According to B3LYP-D4/C-PCM with no outer waters, [Mn(NH₃)₅(H₂O)]²⁺(aq) (geometry: octahedral, multiplicity: 6) has a shortest bond length from Mn to ammonia of 2.273 Å, a longest bond length from Mn to ammonia of 2.286 Å and a Mn–O distance to the aqua ligand of 2.360 Å.